DFT results

[r2SCAN+rVV10] Sn2SeS (Pmn21), at a temperature of 300 K: phonon frequency below which 50% of the heat is carried for a grain size of 100 nm = 48 cm⁻¹, phonon frequency below which 90% of the heat is carried for a grain size of 100 nm = 158 cm⁻¹